DFT results

Crystal & Case & Theory & Remark & Log10 of the uptake rate on Mo(110) over that on Si3N4 (150 °C) & Log10 of the uptake rate on Mo(110) over that on Si3N4 (250 °C) & Log10 of the uptake rate on Mo(110) over that on Si3N4 (350 °C) \\
\hline
clean Mo(110) vs. a-Si$_{3}$N$_{4}$ bearing 4.3 NH$_{2}$/nm² and 4.3 NH/nm² & initial uptake of tricarbonyl(cycloheptatriene)molybdenum after the inhibitor bis(dimethylamino)dimethylsilane (100 Pa; a layer with a one-molecule gap in each cell wherever it stays), p$_{precursor}$ = 10 Pa & transition-state theory on rev-vdW-DF2//r2SCAN+rVV10 (no better than guessing on published processes) & this method missed its lab check on sticking probabilities; first steps on ideal surfaces, not a film's selectivity; one patch of a glass that a learned potential made; the slab has a lower form; this approach missed its lab check on selectivity; uptake on Mo(110) may be too high & 15.4 & 13.5 & 12.2 \\